amorphous InGaZnO₄ (quenching rate = 3 K/ps) containing one interstitial O₂ molecule, mean over near-void sites
functional: r2SCAN meta-GGA
remark: a learned potential made the glass; not checked against measurements, and a related check on crystals missed
effective electron–electron correlation energy U: 0.20 eV